Simulation summary

## Al3Te2Se2 (C2/m, no. 12), under biaxial strain of +0.75% in the (100) plane
GGA-PBEsol results
density of states within about 0.2 eV of the Fermi level: 0.222 states/eV per atom
energy relative to the unstrained cell: 0.816 meV/atom
mean in-plane stress, positive in tension: 0.784 GPa